DFT results

Within r²SCAN, an O atom (bonded to 4 In at 2.08 to 2.41 Å) in glassy In2O3 (undefected host, quenched structure no. 1) (remark: such values missed their lab check; a learned potential made the glass) is found to have a ¹⁷O C_Q of 1.66 MHz and an electric field gradient asymmetry parameter of 0.41.

Within ωB97M-V/C-PCM//B3LYP-D4 with no outer waters and a literature proton hydration energy, the solution-phase equilibrium [Au(OH)2(H2O)2]⁺ ⇄ [Au(OH)3(H2O)] + H⁺ (solvent: water) (remark: the same calculation in ωB97M-V/SMD missed its lab check) is found to have a −log₁₀ Ka (T = 25 °C) of -6.9.

Ca-substituted perovskite BaZrO3 (4 Ca on Ba sites per 8 formula units) (one quasi-random cell, stress-free, space group Pm, pseudocubic axes a ≤ b ≤ c, single domain at 0 K and fixed strain) was studied in LDA (remark: the same calculation in r2SCAN+rVV10 missed its lab check; the perovskite cell's tilts and polarity may come from its cation order; the cell is polar, so this may be a frozen ferroelectric's response), where its avg. static dielectric constant κ equals 38.2, its total (electronic + ionic) dielectric constant along a equals 37.3, its static κ along the b axis equals 43.3 and its static relative permittivity along the c axis equals 34.1.

Within optB88-vdW//r2SCAN+rVV10, the reaction [C8H17O3P]H* + MoCl5 → [C8H17O3P]MoCl4* + HCl at a full inhibitor layer of octylphosphonic acid (bound by OctPO3H2 + NH2* → PC8H18O3* + NH3; 4.3 per nm²), less one molecule per cell, on amorphous Si3N4 with 4.3 NH2 and 4.3 NH per 100 Å² of surface (1.16 nm² supercell) (remark: not checked against measurements; a chelated product may be lower; its edge-sharing tetrahedra may be unusually reactive; one patch of a glass that a learned potential made; the reference layer relaxed to a lower form; the separated products may be too high; the slab has a lower form) is found to have an energy of the separated products relative to the separated reactants of 0.54 eV.

Within r2SCAN+rVV10, one vanadium atom on a free-standing graphene sheet with a 21.8° tilt boundary of 5- and 7-membered carbon rings (remark: not checked against measurements; assumes that the spin changes freely) is found to have an energy barrier for passing through the monolayer from the landing site of 4.54 eV.

An O atom (bonded to 1 In, 1 Ga and 2 Zn; to 1 Ga and 2 Zn without the defect; 2.83 Å from the defect) at interstitial H (charge -1; as H on metal; nearest metals In at 1.8 Å, Zn at 2.0 Å, In at 2.2 Å, In at 2.7 Å and Zn at 2.8 Å) in glassy InGaZnO4 was studied in r²SCAN (remark: such values missed their lab check; a learned potential made the glass; usually not the lowest form at this charge), where its ¹⁷O C_Q equals 3.39 MHz and its electric field gradient asymmetry parameter equals 0.40.

Within HSE06, an O-site vacancy (V_{O}) in m-zirconium(IV) oxide (charge +1, spin 1/2, on the O site with 3 Zr at a mean 2.09 Å, about C1 symmetry, nucleus: O with 4 Zr at 2.12 to 2.36 Å, 4.43 Å from the atom with the most spin) is found to have a ¹⁷O principal hyperfine coupling constant (smallest in magnitude) of -2.42 MHz, a ¹⁷O A-tensor eigenvalue of intermediate magnitude of -2.85 MHz, a ¹⁷O HFC principal value Aii (greatest in magnitude) of -13.7 MHz and a core contribution to the ¹⁷O Fermi contact term of 2.00 MHz.

ZrI4-adsorbed hydroxylated α-Al2O3 (0001) surface, 15.3 bridging OH groups/nm² (non-dissociative adsorption, θ = 0.73 nm⁻²) was studied in ωB97M-V//r2SCAN+rVV10 (remark: not checked against measurements), where its E_ads (negative for stable adsorption) equals -3.16 eV.

wurtzite GaN doped with Sc (33.3% of all cation sites), with the dopants filling adjacent c-planes in sequence (fully relaxed Ga32Sc16N48 supercell) was studied in HSE06 (remark: not checked against measurements), where its kt² equals 3.1 %.

pseudomorphic Zn on clean ZrN(100) (1-ML overlayer) was studied in r2SCAN+rVV10, where its work function (WF) equals 4.40 eV, its shortest interfacial bond length to substrate N equals 2.24 Å, its Bader atomic charge averaged over the first layer equals -0.14 e and its absolute Hirshfeld spin moment per atom of the top layer equals 0.00 μB.

Within RPBE, an interstitial O atom at the 48.9° asymmetric Σ51 grain boundary (1 -4 0)/(-10 -2 7) of bcc Mo (stability rank 63 (of 121 sites, from the most stable down) by ML interatomic potential, 0.81 solute atoms per nm² of area) (remark: not checked against measurements) is found to have an energy change on moving the solute from its most stable site in bulk Mo to this site (negative if bound) of -1.65 eV.

Within ωB97M-V//PBE0-D3(BJ), the gas-phase reaction GeCl3(NMe2) → GeCl3 + NMe2 (remark: not checked against measurements) is found to have a BDE at 298 K of 297.7 kJ/mol, a ΔG (298 K, 1 bar) of 241 kJ/mol, a ΔG (500 K, 1 bar) of 202 kJ/mol and a ΔG (700 K, 1 bar) of 164 kJ/mol.

An O-site vacancy (V_{O}) in hafnon (hafnium(IV) silicate) (charge -3, spin 1/2, about Cs symmetry, nucleus: O with 1 Si at 1.63 Å and 2 Hf at 2.12 to 2.25 Å, 3.73 Å from the atom with the most spin, mean of 2 alike) was studied in DD-PBE0 on HSE06 geometries (remark: the state is in doubt), where its ¹⁷O hyperfine coupling (Axx + Ayy + Azz)/3 equals -6.61 MHz, its anisotropic ¹⁷O hyperfine coupling constant b (A∥ = a + 2b) equals -1.15 MHz, its nuclear quadrupole coupling constant of ¹⁷O equals -3.04 MHz and its spin density integrated over the atom's Voronoi cell equals 0.021 electrons.

polar orthorhombic (Pca21) Hf0.5Zr0.5O2 with Gd on 6.25% of the cation sites and compensating vacancies on 1.56% of the O sites ((111) film at +3% biaxial strain, one quasi-random Hf15Zr15Gd2O63 cell, single domain, axis 1 the long one and 3 along the polarization as counted from fluorite) was studied in LDA (remark: not checked against measurements), where its elastic stiffness C11 equals 291 GPa, its elastic stiffness C22 equals 357 GPa, its elastic stiffness C33 equals 358 GPa, its elastic stiffness C23 equals 106 GPa, its elastic stiffness C13 equals 83 GPa and its elastic stiffness C12 equals 100 GPa.

Within HSE06 on r2SCAN geometries, a Ga atom (neighbours O at 1.85, 1.86, 1.91 and 1.92 Å; nearest metal Ga at 3.18 Å; 2.85 Å from the defect) at an O vacancy (charge +2; the missing O was bonded to 2 Ga and 1 Zn; nearest metals Ga at 2.0 Å, Zn at 2.4 Å, Ga at 2.9 Å, Ga at 3.0 Å and Ga at 3.1 Å) in amorphous Ga-Zn-O with Ga:Zn = 5:1 (remark: such values missed their lab check; a learned potential made the glass; includes a lasting rearrangement of the glass) is found to have a nuclear quadrupole coupling constant C_Q of ⁷¹Ga of 28.5 MHz and an electric field gradient asymmetry parameter of 0.17.

dissociative electron capture by gaseous CoI3 to give CoI2⁻ and atomic iodine was studied in r2SCAN-D4//ωB97X-D3(BJ) (remark: not checked against measurements), where its 0 K thermochemical limit for the reaction equals -1.17 eV.

Within GGA-PBEsol, sphalerite-type Al0.67Sc0.33N with La occupying 8.33% of the cation sublattice (zero stress, one Al28Sc16La4N48 special quasirandom structure (SQS)) (remark: not checked against measurements) is found to have a relative energy (wurtzite phase = 0) of 116.8 meV per formula unit.

the unimolecular decomposition POF2⁻ → F⁻ + POF in vacuum was studied in ωB97M-V//ωB97X-D3(BJ) (remark: not checked against measurements), where its energy of dissociation at 0 K equals 3.12 eV.

Within PBE0-D3(BJ)//ωB97X-D3(BJ), electron-impact ion-pair formation from gas-phase SiF2(NH2)2 yielding SiF2(NH2)⁺ and NH2⁻ (remark: not checked against measurements) is found to have a 0 K thermochemical limit for the reaction of 11.95 eV.

interstitial hydrogen in amorphous indium gallium oxide (In:Ga = 1:1) (180-atom supercell, sample 2) was studied in DD-PBE0 (remark: a learned potential made the glass; the activation energy is too high, to judge by measurements), where its long-range migration barrier from the lowest-energy site, charge state +1 equals 1.40 eV.

Within LAK on r2SCAN geometries, heavily F-doped ZnO (P6₃mc) at a doping level of 8.8×10²⁰ cm⁻³ (2.08% of O replaced) (neutral dopants in a periodic supercell, undoped r2SCAN lattice parameters, without SOC) (remark: not checked against measurements) is found to have a free-electron density normalized to the dopant density (n/N_dop) of 1.

Within LAK on r2SCAN geometries, an In atom (bonded to 6 O at 2.11 to 2.33 Å) in In-Ga-Zn oxide (amorphous, 3:1:2 metal atomic ratio) (undefected host, quenched structure no. 7) (remark: such values missed their lab check, which had only other elements; a learned potential made the glass) is found to have an indium-115 quadrupolar coupling C_Q of -65 MHz.

One NO molecule in Si4O5N2 with an amorphous structure was studied in r2SCAN on r2SCAN+rVV10 geometries (remark: not checked against measurements; a learned potential made the glass; the search can miss sites where the gas takes an electron or reacts; in some cells a structure isn't fully relaxed), where its median Ea for diffusion (highest transition state on the easiest route through the glass vs. the most stable site, n = 5 cells) equals 1.66 eV.

Nb3Se4 [P63/m] (r2SCAN-relaxed structure) was studied in r2SCAN + Boltzmann transport with a constant mean free path (remark: this method missed its lab check; the mean Hall coefficient's sign depends on the scattering that is assumed; so anisotropic that a polycrystal's value can lie far from the mean), where its ordinary Hall effect (OHE) coefficient in a weak a-axis magnetic field at 295 K (negative for electrons) equals -1.98 ×10⁻¹⁰ m³/C, its 295 K low-field ordinary Hall coefficient (B along c, electrons negative, holes positive) equals -51.8 ×10⁻¹⁰ m³/C and its directional mean of the ordinary Hall coefficient for ωcτ ≪ 1 at 295 K (RH < 0 for electrons) equals -18.6 ×10⁻¹⁰ m³/C.